DFT results

r2SCAN meta-GGA run on Pt8In2As in P4/mmm finished: Pt RMS displacement per axis at 298 K = 0.075 Å, In RMS displacement per axis at 298 K = 0.075 Å, As RMS displacement per axis at 298 K = 0.072 Å
r2SCAN meta-GGA run on bismuth(III) fluoride (BiF3) in Pnma finished: Bi RMS displacement per axis at 298 K = 0.087 Å, F RMS displacement per axis at 298 K = 0.119 Å
r²SCAN+U run on NiNaAsO4 in R-3 finished: Na RMS displacement per axis at 298 K = 0.229 Å, Ni RMS displacement per axis at 298 K = 0.083 Å, As RMS displacement per axis at 298 K = 0.075 Å, O RMS displacement per axis at 298 K = 0.137 Å
r2SCAN meta-GGA run on RbIn3Cr2O14H6 in R-3m finished: Rb RMS displacement per axis at 298 K = 0.130 Å, In RMS displacement per axis at 298 K = 0.092 Å, Cr RMS displacement per axis at 298 K = 0.096 Å, O RMS displacement per axis at 298 K = 0.123 Å, H RMS displacement per axis at 298 K = 0.172 Å
r2SCAN meta-GGA run on FeB2 in Pnma finished: Fe RMS displacement per axis at 298 K = 0.042 Å, B RMS displacement per axis at 298 K = 0.063 Å
r2SCAN meta-GGA run on CaWO4 in I41/a finished: Ca RMS displacement per axis at 298 K = 0.085 Å, W RMS displacement per axis at 298 K = 0.077 Å, O RMS displacement per axis at 298 K = 0.097 Å
r2SCAN meta-GGA run on Ga2Mg2CaN4 in Cm finished: Ca RMS displacement per axis at 298 K = 0.089 Å, Mg RMS displacement per axis at 298 K = 0.074 Å, Ga RMS displacement per axis at 298 K = 0.064 Å, N RMS displacement per axis at 298 K = 0.075 Å
r2SCAN meta-GGA run on AgPtIrO6 in P-31c finished: Ag RMS displacement per axis at 298 K = 0.087 Å, Pt RMS displacement per axis at 298 K = 0.074 Å, Ir RMS displacement per axis at 298 K = 0.074 Å, O RMS displacement per axis at 298 K = 0.093 Å
r2SCAN meta-GGA run on yttrium thiophosphate (YPS4) in I4_1/acd finished: Y RMS displacement per axis at 298 K = 0.099 Å, P RMS displacement per axis at 298 K = 0.092 Å, S RMS displacement per axis at 298 K = 0.111 Å
r2SCAN meta-GGA run on D03 triiron silicide finished: Fe RMS displacement per axis at 298 K = 0.078 Å, Si RMS displacement per axis at 298 K = 0.091 Å
r2SCAN meta-GGA run on AuCa in Cmcm finished: Ca RMS displacement per axis at 298 K = 0.111 Å, Au RMS displacement per axis at 298 K = 0.113 Å
r²SCAN+U run on MnLi2O2 in P-3m1 finished: Li RMS displacement per axis at 298 K = 0.096 Å, Mn RMS displacement per axis at 298 K = 0.080 Å, O RMS displacement per axis at 298 K = 0.078 Å
r2SCAN meta-GGA run on Sn3WP6O24 in R3 finished: Sn RMS displacement per axis at 298 K = 0.068 Å, W RMS displacement per axis at 298 K = 0.062 Å, P RMS displacement per axis at 298 K = 0.072 Å, O RMS displacement per axis at 298 K = 0.109 Å
r2SCAN meta-GGA run on calcium magnesium disilicate diopside finished: Ca RMS displacement per axis at 298 K = 0.083 Å, Mg RMS displacement per axis at 298 K = 0.070 Å, Si RMS displacement per axis at 298 K = 0.060 Å, O RMS displacement per axis at 298 K = 0.077 Å
r²SCAN+rVV10 run on InMg2AgSe4 in Cm finished: Ag RMS displacement per axis at 298 K = 0.220 Å, Mg RMS displacement per axis at 298 K = 0.144 Å, In RMS displacement per axis at 298 K = 0.141 Å, Se RMS displacement per axis at 298 K = 0.144 Å
r2SCAN meta-GGA run on CrB-type YSi in Cmcm finished: Y RMS displacement per axis at 298 K = 0.069 Å, Si RMS displacement per axis at 298 K = 0.075 Å
r2SCAN meta-GGA run on Zr3N2 in Immm finished: Zr RMS displacement per axis at 298 K = 0.059 Å, N RMS displacement per axis at 298 K = 0.065 Å
r2SCAN meta-GGA run on AuMgO2 in Cmmm finished: Mg RMS displacement per axis at 298 K = 0.083 Å, Au RMS displacement per axis at 298 K = 0.067 Å, O RMS displacement per axis at 298 K = 0.077 Å
r2SCAN meta-GGA run on PrCo2Ge2 in I4/mmm finished: Pr RMS displacement per axis at 298 K = 0.073 Å, Co RMS displacement per axis at 298 K = 0.074 Å, Ge RMS displacement per axis at 298 K = 0.073 Å
r2SCAN meta-GGA run on dilithium peroxide (Li2O2) in C2/m finished: Li RMS displacement per axis at 298 K = 0.109 Å, O RMS displacement per axis at 298 K = 0.095 Å
r²SCAN+rVV10 run on Mn2SnSe4 in Pnma finished: Mn RMS displacement per axis at 298 K = 0.129 Å, Sn RMS displacement per axis at 298 K = 0.106 Å, Se RMS displacement per axis at 298 K = 0.108 Å
r²SCAN+U run on CaFe2Ti2(PO4)6 in R3 finished: Ca RMS displacement per axis at 298 K = 0.132 Å, Fe RMS displacement per axis at 298 K = 0.071 Å, Ti RMS displacement per axis at 298 K = 0.071 Å, P RMS displacement per axis at 298 K = 0.070 Å, O RMS displacement per axis at 298 K = 0.102 Å
r2SCAN meta-GGA run on ordered CaSe0.5S0.5 in P4/mmm finished: Ca RMS displacement per axis at 298 K = 0.094 Å, Se RMS displacement per axis at 298 K = 0.085 Å, S RMS displacement per axis at 298 K = 0.092 Å
r2SCAN meta-GGA run on ZrBa3F10 in Cmcm finished: Ba RMS displacement per axis at 298 K = 0.100 Å, Zr RMS displacement per axis at 298 K = 0.079 Å, F RMS displacement per axis at 298 K = 0.128 Å